[PBEsol+SOC] 211 MAX phase AlNb2C: mean density of states in a window of roughly ±0.4 eV centred on EF = 0.378 states/eV per atom
[HSE06] hexagonal Ga2FeZr6 [P-62m], Fe(Zr)^0 center (14-fold site), 27-atom cell: mean density of states in a window of roughly ±0.4 eV centred on EF = 0.693 states/eV per atom, spin polarization around the Fermi energy = 3.95 %, M_tot per cell = 2.961 μB, highest spin moment of any atom = 3.311 μB
[HSE06] rhombohedral ordered Sr0.75Ca0.25Al2 [R3m], K(Sr) center (next to 12 Al, 3 Ca and 1 Sr), 1 in 12: mean density of states in a window of roughly ±0.4 eV centred on EF = 0.456 states/eV per atom
[HSE06] orthorhombic Nb3Ta5Sc [Imm2]: mean density of states in a window of roughly ±0.4 eV centred on EF = 1.064 states/eV per atom, excess enthalpy over a mechanical mixture of I4/mmm ScNb8 and I4/mmm ScTa8 = -7.557 meV per atom
[r²SCAN] hexagonal Co6MgAsP3 [P-6m2], Fe(Co) center (4-fold site), 1 in 18 (remark: doubtful: the cells may be in different spin or electronic states, so their differences needn't come from the stated change): mean density of states in a window of roughly ±0.4 eV centred on EF = 0.484 states/eV per atom, M_tot per cell = 6.045 μB
[vdW-DF-cx] Mn5Si3-type Y5Si3, Ti(Y) center (15-fold site), 1 in 20: mean density of states in a window of roughly ±0.4 eV centred on EF = 0.690 states/eV per atom
[mBEEF] tetragonal Ag2Ti3 [I4/mmm], Ti(Ag)^0 center, 25-atom cell: mean density of states in a window of roughly ±0.4 eV centred on EF = 1.147 states/eV per atom
[r²SCAN] trigonal Ga6Ta10C [P-31m], O(i)^0 center, 34-atom cell: mean density of states in a window of roughly ±0.4 eV centred on EF = 0.317 states/eV per atom
[r²SCAN] tetragonal Zn2Pt2La [I4/mmm], Cd(Zn) center, 1 in 10: mean density of states in a window of roughly ±0.4 eV centred on EF = 0.427 states/eV per atom
[LDA] MgZr2N3 [Pnma]: mean density of states in a window of roughly ±0.4 eV centred on EF = 0.169 states/eV per atom
[r²SCAN] tetragonal BaGe3 [I4/mmm]: mean density of states in a window of roughly ±0.4 eV centred on EF = 0.405 states/eV per atom, shear modulus (VRH average) = 33.11 GPa, Hill-averaged Young's modulus = 81.24 GPa, second-order elastic constant C11 = 79.87 GPa, second-order elastic constant C12 = 35.52 GPa, second-order elastic constant C13 = 26.68 GPa
[PBEsol] monoclinic GaZnAg3Mg [P2_1/m], Zn(Ga)^0 center, 36-atom cell: mean density of states in a window of roughly ±0.4 eV centred on EF = 0.268 states/eV per atom
[HSE06] tetragonal CuNiNb6 [I4/mmm], Vac(Ni)^0 center, 32-atom cell: mean density of states in a window of roughly ±0.4 eV centred on EF = 0.738 states/eV per atom
[r2SCAN-L] tetragonal Ga4Pt23CuMg4 [I4/mmm]: mean density of states in a window of roughly ±0.4 eV centred on EF = 0.674 states/eV per atom
[r²SCAN] SrMg2Sn2 [P4/nmm]: mean density of states in a window of roughly ±0.4 eV centred on EF = 0.210 states/eV per atom
[r2SCAN+D3(BJ)-ATM] BaAu3Bi3 [P63/m], neutral Bi vacancy, 28-atom cell: mean density of states in a window of roughly ±0.4 eV centred on EF = 0.364 states/eV per atom
[HSE06] tetragonal Ir7Fe [I4/mmm], Pt(Fe) center, 1 in 4: mean density of states in a window of roughly ±0.4 eV centred on EF = 0.591 states/eV per atom, spin polarization around the Fermi energy = -1.26 %, highest spin moment of any atom = 3.717 μB
[r²SCAN] monoclinic ordered ScZr0.5Ti1.5NbC4 [C2/m]: mean density of states in a window of roughly ±0.4 eV centred on EF = 0.162 states/eV per atom, excess enthalpy over a mechanical mixture of Imma ScZr2NbC4 and Imma ScTi2NbC4 = 26.23 meV per atom
[optPBE-vdW] Au2Cu3InSn6 [R-3]: mean density of states in a window of roughly ±0.4 eV centred on EF = 0.389 states/eV per atom
[HSE06] trigonal CrMoC2 [P-3m1], Mn(Cr) center (site 1 of 2), 1 in 8: mean density of states in a window of roughly ±0.4 eV centred on EF = 0.321 states/eV per atom
[r²SCAN] CoCuIn [Cmcm], Pt substituting for Co, 1 in 8: mean density of states in a window of roughly ±0.4 eV centred on EF = 0.498 states/eV per atom, spin polarization around the Fermi energy = -5.58 %, M_tot per cell = 1.223 μB, highest spin moment of any atom = 1.813 μB
[PBEsol] orthorhombic SnHgLa4Mg2 [Pmmm]: mean density of states in a window of roughly ±0.4 eV centred on EF = 0.986 states/eV per atom, shear modulus (VRH average) = 19.62 GPa, Hill-averaged Young's modulus = 51.35 GPa, VRH Poisson's ratio = 0.308, longitudinal sound speed in the polycrystalline material = 3.288 km s⁻¹, transverse sound velocity vt of the polycrystalline aggregate = 1.730 km s⁻¹
[vdW-DF-cx] rhombohedral SnAu5 [R32]: mean density of states in a window of roughly ±0.4 eV centred on EF = 0.278 states/eV per atom
[PBEsol] monoclinic SnPd2Te3Se3 [Cm], Vac(Se)^0 center (next to 2 Pd and 1 Sn), 27-atom cell: mean density of states in a window of roughly ±0.4 eV centred on EF = 0.473 states/eV per atom